Simulation summary

Ca5As8 (C2/m)
functional: r2SCAN+rVV10
K/μ: 1.44
speed of sound (longitudinal): 4.88 km/s
shear sound velocity: 2.93 km/s
Debye sound velocity vD: 3.24 km/s
Debye temp.: 330 K
theoretical minimum κL: 0.70 W/mK